Computed values

1. HfZrSn4S12, two-dimensional crystal, +1% uniaxial strain along the shortest lattice vector: LAK ionization energy 7.21 eV
2. PtS2 (platinum(IV) sulfide), two-dimensional crystal, +1.2% in-plane biaxial strain: rSCAN ionization energy 6.71 eV
3. MgBr2 (magnesium bromide), two-dimensional crystal: PBE+D3(BJ) ionization energy 7.16 eV
4. Bi2OSe2, two-dimensional crystal: GGA-PBE ionization energy 5.30 eV
5. Bi4Se3Te3, two-dimensional crystal, in the unit cell of Bi4S3Te3: GGA-PBE ionization energy 5.59 eV
6. SnSSe, sheet: GGA-PBE ionization energy 6.22 eV
7. W2TeSe3, two-dimensional crystal: GGA-PBEsol (remark: doubtful) ionization energy 5.23 eV
8. HfZrSe4, two-dimensional crystal, +1% uniaxial strain along the shortest lattice vector: rVV10 ionization energy 5.47 eV
9. CaSnO2, sheet, +0.8% biaxial strain in its plane: HSE06@PBE ionization energy 4.48 eV
10. As (arsenic), two-dimensional crystal: r2SCAN meta-GGA ionization energy 4.97 eV
11. Zn2NI, two-dimensional crystal: GGA-PBE (remark: doubtful) ionization energy 4.56 eV
12. ZnI2 (zinc diiodide), two-dimensional crystal: GGA-PBEsol ionization energy 5.98 eV